{"compound": "Al2Si2SbP", "space_group": "Pc", "system": "periodic 2/2 multilayer", "method": "PET-MAD-S 1.6 (machine-learned potential)", "bulk modulus [GPa]": 70}